First-principles data

bare α-quartz SiO2(0001) closed by siloxane bridges, etch step (*O)2SiF2 + HF(g) + HF(g) → (*O)SiF3 + *OH + HF(g) (HF breaking the Si-O back bond, with a second HF as the proton's relay; once the site has reacted with 2 HF), computational cell spanning 1.44 nm² in the surface plane by HSE06-D3(BJ)//r2SCAN+rVV10 with a CCSD(T) cluster correction (remark: r2SCAN+rVV10 missed its lab check on barriers) => activation energy from the adsorbed state 1.10 eV, E_TS (relative to separated reactants) 0.43 eV, E_a,rev (from adsorbed products) 0.98 eV